* Mg3SiO4F2 (Pnma, orthorhombic): r2SCAN static relative permittivity 6.3
* InZnPS (R3m, rhombohedral): HSE06 clamped-ion dielectric permittivity ε(∞) 6.88, refraction index 2.62, n_max − n_min 0.058, electronic zero-frequency reflectivity R(0) 0.201, electronic part of the polarisability (αel) 14.5 Å³ per formula unit
* In3AsTe3 (Cm, monoclinic), evaluated at temperature T = 300 K: r²SCAN+rVV10 cubic force at classical thermal amplitudes (% of harmonic) 20, four-phonon scattering as a percentage of all scattering of heat-carrying phonons 26, percent of lattice heat conduction due to interband phonon tunneling 2
* Mo2Cs3Cl9 (P63/mmc, hexagonal): r²SCAN+U+rVV10 and HSE06 band center of the strongest IR absorption 321 1/cm, absolute infrared intensity of the most intense band 552 km/mol, summed IR intensity ΣI_IR 1298 km/mol, maximum polar-mode LO frequency ωLO 340 1/cm